[PBE0@PBE] ordered Si0.625Ge0.375 (P-43m), -2.4% (111) biaxial strain: computed electronic band gap = 1.40 eV
[PET-MAD-S 1.6 (machine-learned potential)] Ga2AlAsSb2 (I-4m2): mean atomic volume = 21.8 Å³ per atom
[PBEsol] ordered Mg0.75Zn0.25Se (Pm-3m): B0 = 69 GPa
[PET-MAD-S 1.6+D3(BJ) (machine-learned potential)] TiSn3S2Se6 (P3m1), under 3 GPa pressure: mean atomic volume = 22.7 Å³ per atom
[SevenNet-l3i5 (machine-learned potential)] Cu2CdSnO4 (P-3m1): mean atomic volume = 15.2 Å³ per atom
[PBE] TiNbN2 (R-3m): enthalpy of formation = -1.35 eV atom⁻¹
[PBEsol] ordered YIn1.5Al0.5N3 (Cm): me* = 0.10 mₑ
[PBE+D3(BJ)] W3VS8 (Imm2): length of lattice vector a = 3.151 Å, lattice constant b = 23.84 Å, cell length c = 5.463 Å, ρ_calc = 6.950 g cm⁻³, nearest-neighbor distance averaged over all atoms = 2.381 Å, shortest W nearest-neighbour distance = 2.382 Å
[r2SCAN] B6N5P (Cm), -1% biaxial strain in the (010) plane: harmonic mean of the directional hole effective masses = 0.338 mₑ, E(ε) − E(0) = 3.682 meV per atom, mean in-plane stress (negative in compression) = -8.828 GPa
[PBE+D3(BJ)] Cd3Hg3S5Se (Cm) (remark: doubtful: it includes the strain energy of another functional's geometry): enthalpy of formation = -0.45 eV atom⁻¹
[rev-vdW-DF2] ordered W0.5Mo0.5Te2 (P-6m2): me* = 0.46 mₑ
[PBEsol] K2OsCl4Br2 (Imm2), under 2 GPa pressure: mean atomic volume = 24.5 Å³ per atom
[PBE+D3(BJ)] KZn2 (Fd-3m) (remark: doubtful): density of states within about 0.2 eV of the Fermi energy = 0.527 states/eV per atom
[PBEsol] ordered Ge0.25Si0.75C (P3m1), -0.5% (0001) biaxial strain (remark: without LO-TO splitting): highest optical phonon frequency at Γ = 903 1/cm
[PBEsol] ordered AlP0.5As0.5 (Pmn21), (001) in-plane biaxial strain of +1.6%, no out-of-plane cell relaxation (remark: without LO-TO splitting): highest optical phonon frequency at Γ = 402 1/cm
[PET-OMat-S (machine-learned potential)] ScNbNi2 (Pm): lowest ω_opt(Γ) (< 0 if imaginary) = 144.6 1/cm
[HSE06] tetragonal BaTiO3 (P4mm): computed electronic band gap = 3.33 eV; vs measured: band gap = 3.2 eV (tetragonal, approximate)
[LDA] FeNiB2 (Amm2), uniaxial [010] strain of +1.2%: computed electronic band gap = 0.00 eV
[PET-MAD-S 1.6 (machine-learned potential)] Y2PCl3 (P4/mmm) (remark: without LO-TO splitting): highest optical phonon frequency at Γ = 251 1/cm
[PBE+D3(BJ)] SnSiS4 (P2/m): computed min. direct gap = 1.140 eV
[PBE] CsGaS2-mC16 (C2/c), +1.2% (001) biaxial strain: computed min. direct gap = 2.969 eV
[PBE+D3] Zn3SeTe2 (Cmc21), (001) in-plane biaxial strain of +4.5%, no out-of-plane cell relaxation: E(ε) − E(0) = 38.30 meV per atom, mean in-plane stress (negative in compression) = 4.432 GPa
[PBEsol] ScAu2 (I4/mmm): density of states within about 0.2 eV of the Fermi energy = 0.352 states/eV per atom, average Fermi velocity = 5.750 10⁵ m/s
[MACE-MPA-0 (machine-learned potential)] Mn2Cu3 (I4/mmm), -0.5% uniaxial strain along [100]: mean atomic volume = 13.1 Å³ per atom